[hybrid DFT (HSE06)] SrLa2AlN [P4/mmm]: formation energy = -0.69 eV atom⁻¹
[PET-OMat-S (machine-learned potential)] B7N6Sb [R3m, rhombohedral] (remark: doubtful: the cell is unstable against strain in DFT): bulk modulus K = 251 GPa
[EAM (force field)] AlTa8 [I4/mmm, tetragonal], (001)-plane biaxial strain: +1%, cell clamped out of plane (remark: without LO-TO splitting): maximum zone-center phonon frequency (no LO-TO splitting) = 237 1/cm
[DFT (r2SCAN)] GeSi3TiW [P4mm, tetragonal]: crystal density = 7.623 g/cm³, average distance from each atom to its closest neighbor = 2.636 Å, a-axis length = 3.232 Å, unit-cell edge length c = 8.105 Å, average Ti-site bond length (10 nearest neighbors) = 2.665 Å